Compound  Space group  Functional  Volume [Å^3/atom]
Ti4GaC2Bi2  P63/mmc  r2SCAN  17